| Crystal | Case | Functional | Remark | l = 0 component of the spin population in the atom's PAW augmentation sphere [electrons] | p-orbital spin population in the atom's PAW sphere [electrons] |
|---|---|---|---|---|---|
| a-InGaZnO4 at a low density of 5.24 g/cm³ | O atom (neighbours Ga at 1.83 Å (which has 4 O), Ga at 1.88 Å (3 O), In at 2.09 Å (5 O); 3.16 Å from the defect) at an O vacancy (charge +1; the missing O was bonded to 2 Ga and 2 Zn; nearest metals Ga at 1.7 Å, Zn at 2.1 Å, Zn at 2.3 Å, Ga at 2.6 Å and Zn at 3.5 Å) | r2SCAN meta-GGA | a learned potential made the glass; the structure isn't a minimum in HSE06; this form is never the stable one in HSE06 | 0.004 | 0.040 |